Crystal  Symmetry  Case  Functional  Remark  Result
Ti3Al  Pm-3n  -  r²SCAN  doubtful  density of states within about 0.2 eV of the Fermi level 1.277 states/eV per atom
ZrTaW$_{2}$C$_{4}$  C2/m, No. 12  at 4.5 GPa  HSE  -  density of states within about 0.2 eV of the Fermi level 0.164 states/eV per atom
CaF2-type nickel disilicide  -  +0.75% (001) biaxial strain  GGA-PBEsol  -  density of states within about 0.2 eV of the Fermi level 0.299 states/eV per atom; mean Fermi velocity 6.642 10⁵ m/s; energy relative to the unstrained cell 0.506 meV/atom; mean in-plane stress, positive in tension 1.049 GPa
ordered In$_{0.75}$Ga$_{0.25}$As  I4/mmm, No. 139  -  MN15-L  -  density of states within about 0.2 eV of the Fermi level 0.548 states/eV per atom
Nb$_{5}$Pt$_{2}$  I4/mmm, No. 139  -  r²SCAN  -  density of states within about 0.2 eV of the Fermi level 0.876 states/eV per atom; shear modulus (Hill average) 49.85 GPa; Young's modulus (Hill average) 138.0 GPa; elastic constant C11 257.1 GPa; elastic constant C12 180.0 GPa; elastic constant C13 157.7 GPa
CrRhAu  P4/nmm, No. 129  -  r²SCAN  not the ground state; doubtful  density of states within about 0.2 eV of the Fermi level 1.041 states/eV per atom
V4Mo3Cu  P4/mmm  -  GGA-PBEsol  -  density of states within about 0.2 eV of the Fermi level 1.012 states/eV per atom
Ca$_{2}$MgAg$_{4}$Al$_{3}$  P$\bar{4}$m2, No. 115  -  PBEsol+SOC  -  density of states within about 0.2 eV of the Fermi level 0.469 states/eV per atom